beta-Si3N4, O interstitial (O(i)), in its lowest form at each charge; hybrid DFT (HSE06) (remark: a doubtful state; not checked against measurements); lowest principal value of the elastic dipole (positive if it expands the crystal) (charge -2, Fermi level at the valence band top): -1.4 eV; middle principal value of the elastic dipole (positive if it expands the crystal) (charge -2, Fermi level at the valence band top): 3.2 eV; highest principal value of the elastic dipole (positive if it expands the crystal) (charge -2, Fermi level at the valence band top): 16.0 eV
wurtzite AlN, vacancy–Sc defect pair (V(Al)–Sc(Al)), in the lowest form on its migration path; DFT (PBEsol) (remark: a rival form or path lies close; not checked against measurements); lowest principal value of the elastic dipole (positive if it expands the crystal) (charge -3, Fermi level at the valence band top): -16.2 eV; middle principal value of the elastic dipole (positive if it expands the crystal) (charge -3, Fermi level at the valence band top): 30.5 eV; highest principal value of the elastic dipole (positive if it expands the crystal) (charge -3, Fermi level at the valence band top): 33.0 eV
sapphire (Al2O3), Zn interstitial (Zn(i)), in the lowest form on its migration path; hybrid DFT (HSE06) (remark: a rival form or path lies close; not checked against measurements); lowest principal value of the elastic dipole (positive if it expands the crystal) (charge +2, Fermi level at the valence band top): 9.3 eV; middle principal value of the elastic dipole (positive if it expands the crystal) (charge +2, Fermi level at the valence band top): 9.3 eV; highest principal value of the elastic dipole (positive if it expands the crystal) (charge +2, Fermi level at the valence band top): 40.5 eV
monoclinic HfO2 (P21/c), Ti on Hf's site next to interstitial F, in its lowest form at each charge; hybrid DFT (HSE06) (remark: the supercell may bias an open shell's anisotropy; not checked against measurements); lowest principal value of the elastic dipole (positive if it expands the crystal) (charge -2, Fermi level at the valence band top): -0.7 eV; middle principal value of the elastic dipole (positive if it expands the crystal) (charge -2, Fermi level at the valence band top): -0.1 eV; highest principal value of the elastic dipole (positive if it expands the crystal) (charge -2, Fermi level at the valence band top): 5.0 eV
wurtzite ZnO, N–N defect pair (N(O)–N(O)), in its lowest form at each charge; DD-r2SCAN (remark: the pair may not be bound; not checked against measurements); lowest principal value of the elastic dipole (positive if it expands the crystal) (charge -2, Fermi level at the valence band top): 1.4 eV; middle principal value of the elastic dipole (positive if it expands the crystal) (charge -2, Fermi level at the valence band top): 2.3 eV; highest principal value of the elastic dipole (positive if it expands the crystal) (charge -2, Fermi level at the valence band top): 2.8 eV
θ-CuAl2 (I4/mcm), Ta replacing Cu (Ta(Cu)); DFT (r2SCAN) (remark: not checked against measurements); lowest principal value of the elastic dipole (positive if it expands the crystal): 10.0 eV; middle principal value of the elastic dipole (positive if it expands the crystal): 10.0 eV; highest principal value of the elastic dipole (positive if it expands the crystal): 11.8 eV
diamond cubic Si (Fd-3m), H–C defect pair (H(i)–C(Si)), in its lowest form at each charge; DFT (r2SCAN); lowest principal value of the elastic dipole (positive if it expands the crystal) (charge -1, Fermi level at the valence band top): -14.3 eV; middle principal value of the elastic dipole (positive if it expands the crystal) (charge -1, Fermi level at the valence band top): -14.3 eV; highest principal value of the elastic dipole (positive if it expands the crystal) (charge -1, Fermi level at the valence band top): 5.8 eV
Ta (Im-3m), Ru on Ta's site next to a vacancy of Ta, in the lowest form on its migration path; DFT (r2SCAN) (remark: the same calculation in PBEsol missed its lab check); lowest principal value of the elastic dipole (positive if it expands the crystal): -17.3 eV; middle principal value of the elastic dipole (positive if it expands the crystal): -17.0 eV; highest principal value of the elastic dipole (positive if it expands the crystal): -17.0 eV
Si2N2O (Cmc21), Ti on Si's site, in its lowest form at each charge; DD-r2SCAN (remark: not checked against measurements); lowest principal value of the elastic dipole (positive if it expands the crystal) (charge 0): 4.6 eV; middle principal value of the elastic dipole (positive if it expands the crystal) (charge 0): 9.0 eV; highest principal value of the elastic dipole (positive if it expands the crystal) (charge 0): 10.6 eV
bixbyite In2O3 (Ia-3), vacancy of In next to interstitial H, in its lowest form at each charge; DD-r2SCAN (remark: not checked against measurements); lowest principal value of the elastic dipole (positive if it expands the crystal) (charge -2, Fermi level at the valence band top): -0.4 eV; middle principal value of the elastic dipole (positive if it expands the crystal) (charge -2, Fermi level at the valence band top): 5.1 eV; highest principal value of the elastic dipole (positive if it expands the crystal) (charge -2, Fermi level at the valence band top): 5.7 eV
4H-SiC (P63mc), P–O defect pair (P(Si)–O(C)), in its lowest form at each charge; DD-r2SCAN (remark: not checked against measurements); lowest principal value of the elastic dipole (positive if it expands the crystal) (charge +2, Fermi level at the valence band top): -12.9 eV; middle principal value of the elastic dipole (positive if it expands the crystal) (charge +2, Fermi level at the valence band top): -2.9 eV; highest principal value of the elastic dipole (positive if it expands the crystal) (charge +2, Fermi level at the valence band top): 14.4 eV
hexagonal La2O3, Al replacing La (Al(La)), in its lowest form at each charge; DD-r2SCAN (remark: the supercell may bias an open shell's anisotropy; not checked against measurements); lowest principal value of the elastic dipole (positive if it expands the crystal) (charge +1, Fermi level at the valence band top): -11.8 eV; middle principal value of the elastic dipole (positive if it expands the crystal) (charge +1, Fermi level at the valence band top): -9.4 eV; highest principal value of the elastic dipole (positive if it expands the crystal) (charge +1, Fermi level at the valence band top): 1.9 eV
Cu2O (Pn-3m), H–vacancy defect pair (H(i)–V(Cu)), in its lowest form at each charge; hybrid DFT (HSE06) (remark: not checked against measurements); lowest principal value of the elastic dipole (positive if it expands the crystal) (charge 0): -9.5 eV; middle principal value of the elastic dipole (positive if it expands the crystal) (charge 0): -7.4 eV; highest principal value of the elastic dipole (positive if it expands the crystal) (charge 0): -7.4 eV
alpha-GaN, P–P defect pair (P(N)–P(N)), in its lowest form at each charge; hybrid DFT (HSE06) (remark: not checked against measurements); lowest principal value of the elastic dipole (positive if it expands the crystal) (charge 0): 34.0 eV; middle principal value of the elastic dipole (positive if it expands the crystal) (charge 0): 35.2 eV; highest principal value of the elastic dipole (positive if it expands the crystal) (charge 0): 37.8 eV
C (Fd-3m), B on C's site next to Mg on C's site, in its lowest form at each charge; DFT (r2SCAN); lowest principal value of the elastic dipole (positive if it expands the crystal) (charge 0): 26.5 eV; middle principal value of the elastic dipole (positive if it expands the crystal) (charge 0): 29.3 eV; highest principal value of the elastic dipole (positive if it expands the crystal) (charge 0): 37.6 eV
alpha-quartz SiO2 (P3221), Fe replacing Si (Fe(Si)), in its lowest form at each charge; DFT (r2SCAN) (remark: the supercell may bias an open shell's anisotropy; not checked against measurements); lowest principal value of the elastic dipole (positive if it expands the crystal) (charge +1, Fermi level at the valence band top): -2.0 eV; middle principal value of the elastic dipole (positive if it expands the crystal) (charge +1, Fermi level at the valence band top): -0.8 eV; highest principal value of the elastic dipole (positive if it expands the crystal) (charge +1, Fermi level at the valence band top): 1.0 eV
cubic GaAs, vacancy–As defect pair (V(Ga)–As(Ga)), in its lowest form at each charge; DFT (r2SCAN); lowest principal value of the elastic dipole (positive if it expands the crystal) (charge 0): -9.9 eV; middle principal value of the elastic dipole (positive if it expands the crystal) (charge 0): -4.4 eV; highest principal value of the elastic dipole (positive if it expands the crystal) (charge 0): -2.9 eV
zinc blende BAs, H–C defect pair (H(i)–C(As)), in its lowest form at each charge; DD-r2SCAN (remark: not checked against measurements); lowest principal value of the elastic dipole (positive if it expands the crystal) (charge -1, Fermi level at the valence band top): -13.8 eV; middle principal value of the elastic dipole (positive if it expands the crystal) (charge -1, Fermi level at the valence band top): -13.8 eV; highest principal value of the elastic dipole (positive if it expands the crystal) (charge -1, Fermi level at the valence band top): 8.7 eV
CuAu-type InGaAs2, Ge interstitial (Ge(i)), an ordered alloy, in the lowest form on its migration path; hybrid DFT (HSE06) (remark: a rival form or path lies close; not checked against measurements); lowest principal value of the elastic dipole (positive if it expands the crystal) (charge +2, Fermi level at the valence band top): 8.9 eV; middle principal value of the elastic dipole (positive if it expands the crystal) (charge +2, Fermi level at the valence band top): 13.3 eV; highest principal value of the elastic dipole (positive if it expands the crystal) (charge +2, Fermi level at the valence band top): 13.3 eV
MgO (Fm-3m), H interstitial (H(i)), in the lowest form on its migration path; DFT (r2SCAN) (remark: a rival form or path lies close; not checked against measurements); lowest principal value of the elastic dipole (positive if it expands the crystal) (charge +1, Fermi level at the valence band top): 1.5 eV; middle principal value of the elastic dipole (positive if it expands the crystal) (charge +1, Fermi level at the valence band top): 6.9 eV; highest principal value of the elastic dipole (positive if it expands the crystal) (charge +1, Fermi level at the valence band top): 6.9 eV
C-type Y2O3, F interstitial (F(i)), in the lowest form on its migration path; hybrid DFT (HSE06) (remark: a rival form or path lies close; not checked against measurements); lowest principal value of the elastic dipole (positive if it expands the crystal) (charge -1, Fermi level at the valence band top): 4.2 eV; middle principal value of the elastic dipole (positive if it expands the crystal) (charge -1, Fermi level at the valence band top): 6.3 eV; highest principal value of the elastic dipole (positive if it expands the crystal) (charge -1, Fermi level at the valence band top): 6.3 eV
rhombohedral LaAlO3 (R-3c), Ge on Al's site, in its lowest form at each charge; DD-r2SCAN (remark: rough, as the host's stress is far from linear; not checked against measurements); lowest principal value of the elastic dipole (positive if it expands the crystal) (charge +1, Fermi level at the valence band top): 1.6 eV; middle principal value of the elastic dipole (positive if it expands the crystal) (charge +1, Fermi level at the valence band top): 1.9 eV; highest principal value of the elastic dipole (positive if it expands the crystal) (charge +1, Fermi level at the valence band top): 1.9 eV
Al (Fm-3m), In on Al's site next to a vacancy of Al, in the lowest form on its migration path; DFT (r2SCAN) (remark: the same calculation in PBEsol missed its lab check); lowest principal value of the elastic dipole (positive if it expands the crystal): 1.3 eV; middle principal value of the elastic dipole (positive if it expands the crystal): 3.5 eV; highest principal value of the elastic dipole (positive if it expands the crystal): 3.5 eV
zinc blende SiGe, vacancy–B defect pair (V(Si)–B(Si)), an ordered alloy, in its lowest form at each charge; DFT (r2SCAN) (remark: the spin is unsure; the pair may not be bound; not checked against measurements); lowest principal value of the elastic dipole (positive if it expands the crystal) (charge -2, Fermi level at the valence band top): -16.8 eV; middle principal value of the elastic dipole (positive if it expands the crystal) (charge -2, Fermi level at the valence band top): -15.1 eV; highest principal value of the elastic dipole (positive if it expands the crystal) (charge -2, Fermi level at the valence band top): -10.3 eV
HfZrO4 (Pc), H–Ti defect pair (H(i)–Ti(Hf)), an ordered alloy, in its lowest form at each charge; DFT (r2SCAN) (remark: the supercell may bias an open shell's anisotropy; not checked against measurements); lowest principal value of the elastic dipole (positive if it expands the crystal) (charge 0): -3.4 eV; middle principal value of the elastic dipole (positive if it expands the crystal) (charge 0): -0.3 eV; highest principal value of the elastic dipole (positive if it expands the crystal) (charge 0): 2.1 eV
zinc blende InP (F-43m), Cl interstitial (Cl(i)), in the lowest form on its migration path; DFT (PBEsol) (remark: the same calculation in r2SCAN missed its lab check); lowest principal value of the elastic dipole (positive if it expands the crystal) (charge +1, Fermi level at the valence band top): 5.6 eV; middle principal value of the elastic dipole (positive if it expands the crystal) (charge +1, Fermi level at the valence band top): 7.1 eV; highest principal value of the elastic dipole (positive if it expands the crystal) (charge +1, Fermi level at the valence band top): 18.2 eV
alpha-quartz GeO2 (P3121), Hf on Ge's site, in its lowest form at each charge; hybrid DFT (HSE06) (remark: not checked against measurements); lowest principal value of the elastic dipole (positive if it expands the crystal) (charge 0): 2.0 eV; middle principal value of the elastic dipole (positive if it expands the crystal) (charge 0): 4.6 eV; highest principal value of the elastic dipole (positive if it expands the crystal) (charge 0): 7.5 eV
rutile SnO2 (P42/mnm), Y replacing Sn (Y(Sn)), in its lowest form at each charge; HSEsol (remark: the supercell may bias an open shell's anisotropy; not checked against measurements); lowest principal value of the elastic dipole (positive if it expands the crystal) (charge +1, Fermi level at the valence band top): 7.1 eV; middle principal value of the elastic dipole (positive if it expands the crystal) (charge +1, Fermi level at the valence band top): 18.7 eV; highest principal value of the elastic dipole (positive if it expands the crystal) (charge +1, Fermi level at the valence band top): 20.1 eV
MnP-type NiSi (Pnma), B on Si's site; RPBE (remark: not checked against measurements); lowest principal value of the elastic dipole (positive if it expands the crystal): -9.7 eV; middle principal value of the elastic dipole (positive if it expands the crystal): -7.5 eV; highest principal value of the elastic dipole (positive if it expands the crystal): -4.3 eV
hexagonal close-packed Ti, vacancy–Au defect pair (V(Ti)–Au(Ti)), in the lowest form on its migration path; DFT (r2SCAN) (remark: a rival form or path lies close; the same calculation in PBEsol missed its lab check); lowest principal value of the elastic dipole (positive if it expands the crystal): -6.8 eV; middle principal value of the elastic dipole (positive if it expands the crystal): -4.6 eV; highest principal value of the elastic dipole (positive if it expands the crystal): -4.1 eV
HfSiO4 (I41/amd), Mn replacing Hf (Mn(Hf)), in its lowest form at each charge; DD-r2SCAN (remark: the supercell may bias an open shell's anisotropy; not checked against measurements); lowest principal value of the elastic dipole (positive if it expands the crystal) (charge -2, Fermi level at the valence band top): 7.5 eV; middle principal value of the elastic dipole (positive if it expands the crystal) (charge -2, Fermi level at the valence band top): 7.5 eV; highest principal value of the elastic dipole (positive if it expands the crystal) (charge -2, Fermi level at the valence band top): 12.7 eV
cubic Sc2O3 (Ia-3), Mg on Sc's site, in its lowest form at each charge; DD-r2SCAN (remark: not checked against measurements); lowest principal value of the elastic dipole (positive if it expands the crystal) (charge -1, Fermi level at the valence band top): -1.7 eV; middle principal value of the elastic dipole (positive if it expands the crystal) (charge -1, Fermi level at the valence band top): -1.7 eV; highest principal value of the elastic dipole (positive if it expands the crystal) (charge -1, Fermi level at the valence band top): -0.2 eV